As measured, Nb2Ge (phase not stated) has a superconducting temperature of 1.9 K. isotropic Eliashberg theory in r2SCAN predicts that Nb<sub>2</sub>Ge (Fddd) has a T<sub>c</sub> (isotropic Migdal–Eliashberg) of 5.9 K.

isotropic Eliashberg theory in PBEsol gives V<sub>5</sub>MoGe<sub>2</sub> (P-4m2) a T<sub>c</sub> (isotropic Migdal–Eliashberg) of 22.5 K.

isotropic Eliashberg theory in r2SCAN predicts that Ru<sub>5</sub>Si<sub>3</sub> (Pbam) (spin-orbit: if heavy) has a T<sub>c</sub> (isotropic Migdal–Eliashberg) of 4.7 K.

Eliashberg theory (on r2SCAN's linear response, with PBEsol's spin-orbit correction) gives LiAgSb (F-43m) (spin-orbit: if heavy) a T<sub>c</sub> (isotropic Migdal–Eliashberg) of 0.4 K, an anisotropic Eliashberg Tc with the r2SCAN functional (incl. SOC correction, if any) of 0.4 K, a λ of 0.45, an α²F-weighted log-average phonon energy from r2SCAN, including any correction for SOC of 9.9 meV, a γ (r2SCAN, with SOC correction if any) of 4.21 mJ/(mol K²) and a r2SCAN London penetration depth λ<sub>L</sub> in the clean limit, including any SOC correction of 41 nm.

isotropic Eliashberg theory in r2SCAN gives Y<sub>3</sub>MgO (Pm-3m) a T<sub>c</sub> (isotropic Migdal–Eliashberg) of 0.0 K.

isotropic Eliashberg theory in r2SCAN predicts that In<sub>4</sub>O (P-3m1) (spin-orbit: if heavy) has a T<sub>c</sub> (isotropic Migdal–Eliashberg) of 3.7 K.

isotropic Eliashberg theory in PBEsol gives titanium silicon carbide (P6<sub>3</sub>/mmc) a T<sub>c</sub> (isotropic Migdal–Eliashberg) of 0.0 K.

Eliashberg theory (on r2SCAN's linear response, with PBEsol's spin-orbit correction) predicts that LiIn<sub>2</sub>Pb (P4/mmm) (spin-orbit: if heavy) has a T<sub>c</sub> (isotropic Migdal–Eliashberg) of 2.6 K, an anisotropic Eliashberg Tc with the r2SCAN functional (incl. SOC correction, if any) of 2.7 K, a λ of 0.79, an α²F-weighted log-average phonon energy from r2SCAN, including any correction for SOC of 6.7 meV, a γ (r2SCAN, with SOC correction if any) of 5.37 mJ/(mol K²) and a r2SCAN London penetration depth λ<sub>L</sub> in the clean limit, including any SOC correction of 36 nm.

isotropic Eliashberg theory in r2SCAN gives calcium diboride (P6/mmm) (spin-orbit: if heavy) a T<sub>c</sub> (isotropic Migdal–Eliashberg) of 31.6 K.

isotropic Eliashberg theory in r2SCAN gives SrCa3Si8 (P-3m1) a T<sub>c</sub> (isotropic Migdal–Eliashberg) of 0.0 K.

isotropic Eliashberg theory in r2SCAN predicts that Zr5O2N (C2/c) has a T<sub>c</sub> (isotropic Migdal–Eliashberg) of 1.3 K.

Measurements on Ni3ZnN (perovskite, Pm-3m) find a superconducting temperature of 3 K (approximate). isotropic Eliashberg theory in r2SCAN predicts that Ni3ZnN (Cmcm) has a T<sub>c</sub> (isotropic Migdal–Eliashberg) of 0.0 K.

In experiments on Zr3Sn (A15, Pm-3n), the superconducting temperature is 0.92 K (rapidly quenched). isotropic Eliashberg theory in r2SCAN gives Zr3Sn (Pm-3m) a T<sub>c</sub> (isotropic Migdal–Eliashberg) of 6.8 K.

isotropic Eliashberg theory in r2SCAN predicts that PaZr5N6 (C2/m) has a T<sub>c</sub> (isotropic Migdal–Eliashberg) of 6.5 K.

isotropic Eliashberg theory in r2SCAN gives Zr<sub>4</sub>Tc (I4/m) (spin-orbit: if heavy) a T<sub>c</sub> (isotropic Migdal–Eliashberg) of 4.4 K.

Eliashberg theory (on r2SCAN's linear response, with PBEsol's spin-orbit correction) gives YPtSi<sub>3</sub> (I4mm) (spin-orbit: if heavy) a T<sub>c</sub> (isotropic Migdal–Eliashberg) of 5.7 K, an anisotropic Eliashberg Tc with the r2SCAN functional (incl. SOC correction, if any) of 6.3 K, a λ of 0.78, an α²F-weighted log-average phonon energy from r2SCAN, including any correction for SOC of 15.3 meV, a γ (r2SCAN, with SOC correction if any) of 6.28 mJ/(mol K²) and a r2SCAN London penetration depth λ<sub>L</sub> in the clean limit, including any SOC correction of 54 nm.

isotropic Eliashberg theory in r2SCAN predicts that tetragonal pentamolybdenum trisilicide has a T<sub>c</sub> (isotropic Migdal–Eliashberg) of 1.3 K.

isotropic Eliashberg theory in r2SCAN gives TaNb<sub>6</sub>Al (Pmm2) a T<sub>c</sub> (isotropic Migdal–Eliashberg) of 4.1 K.

isotropic Eliashberg theory in r2SCAN predicts that ScNb<sub>4</sub>B<sub>6</sub>P<sub>2</sub> (P-6m2) (spin-orbit: if heavy) has a T<sub>c</sub> (isotropic Migdal–Eliashberg) of 0.0 K.

isotropic Eliashberg theory in PBEsol predicts that TiNbRu<sub>2</sub> (Fm-3m) has a T<sub>c</sub> (isotropic Migdal–Eliashberg) of 18.4 K.

isotropic Eliashberg theory in r2SCAN gives cubic TbCu₂Al (Fm3̄m, No. 225) a T<sub>c</sub> (isotropic Migdal–Eliashberg) of 0.8 K.

Eliashberg theory (on r2SCAN's linear response, with PBEsol's spin-orbit correction) predicts that YHfN2 (Pmmn) (spin-orbit: if heavy) has a T<sub>c</sub> (isotropic Migdal–Eliashberg) of 2.8 K, an anisotropic Eliashberg Tc with the r2SCAN functional (incl. SOC correction, if any) of 3.1 K, a λ of 0.53, an α²F-weighted log-average phonon energy from r2SCAN, including any correction for SOC of 29.8 meV, a γ (r2SCAN, with SOC correction if any) of 3.09 mJ/(mol K²) and a r2SCAN London penetration depth λ<sub>L</sub> in the clean limit, including any SOC correction of 40 nm.

isotropic Eliashberg theory in r2SCAN predicts that Ti<sub>4</sub>NbN<sub>5</sub> (I4/m) (spin-orbit: if heavy) has a T<sub>c</sub> (isotropic Migdal–Eliashberg) of 13.7 K.

Eliashberg theory (on r2SCAN's linear response, with PBEsol's spin-orbit correction) gives TaWGe (Ima2) (spin-orbit: if heavy) a T<sub>c</sub> (isotropic Migdal–Eliashberg) of 4.0 K, an anisotropic Eliashberg Tc with the r2SCAN functional (incl. SOC correction, if any) of 4.3 K, a λ of 0.72, an α²F-weighted log-average phonon energy from r2SCAN, including any correction for SOC of 12.5 meV, a γ (r2SCAN, with SOC correction if any) of 6.42 mJ/(mol K²) and a defect-free London length λ<sub>L</sub> of 69 nm.

isotropic Eliashberg theory in r2SCAN gives Zr2Zn (I4/mmm) (spin-orbit: if heavy) a T<sub>c</sub> (isotropic Migdal–Eliashberg) of 3.3 K.

isotropic Eliashberg theory in r2SCAN gives aluminum diboride (P6/mmm) (spin-orbit: if heavy) a T<sub>c</sub> (isotropic Migdal–Eliashberg) of 2.7 K.

Eliashberg theory (on r2SCAN's linear response, with PBEsol's spin-orbit correction) gives HfTa<sub>3</sub>Nb<sub>4</sub> (Im-3m) (spin-orbit: if heavy) a T<sub>c</sub> (isotropic Migdal–Eliashberg) of 15.4 K, an anisotropic Eliashberg Tc with the r2SCAN functional (incl. SOC correction, if any) of 15.7 K, a λ of 1.53, an α²F-weighted log-average phonon energy from r2SCAN, including any correction for SOC of 11.6 meV, a γ (r2SCAN, with SOC correction if any) of 69.74 mJ/(mol K²) and a r2SCAN London penetration depth λ<sub>L</sub> in the clean limit, including any SOC correction of 41 nm.

In the lab, La4As3 (I-43d) shows a superconducting temperature of 0.65 K (anti-Th3P4 type). isotropic Eliashberg theory in PBEsol gives La4As3 (I-43d) a T<sub>c</sub> (isotropic Migdal–Eliashberg) of 4.3 K.

isotropic Eliashberg theory in r2SCAN predicts that AlTi3Nb2N3 (P4/mmm) (spin-orbit: if heavy) has a T<sub>c</sub> (isotropic Migdal–Eliashberg) of 4.1 K.

isotropic Eliashberg theory in r2SCAN gives Mg<sub>6</sub>Zr<sub>2</sub>Zn (I4/mmm) (spin-orbit: if heavy) a T<sub>c</sub> (isotropic Migdal–Eliashberg) of 1.3 K.

isotropic Eliashberg theory in r2SCAN gives Ba<sub>3</sub>Ga<sub>2</sub>Ge<sub>4</sub> (P-62m) a T<sub>c</sub> (isotropic Migdal–Eliashberg) of 0.9 K.

Eliashberg theory (on r2SCAN's linear response, with PBEsol's spin-orbit correction) predicts that LuOsSi<sub>3</sub> (I4mm) (spin-orbit: if heavy) has a T<sub>c</sub> (isotropic Migdal–Eliashberg) of 4.6 K, an anisotropic Eliashberg Tc with the r2SCAN functional (incl. SOC correction, if any) of 5.0 K, a λ of 0.69, an α²F-weighted log-average phonon energy from r2SCAN, including any correction for SOC of 17.2 meV, a γ (r2SCAN, with SOC correction if any) of 7.46 mJ/(mol K²) and a r2SCAN London penetration depth λ<sub>L</sub> in the clean limit, including any SOC correction of 59 nm.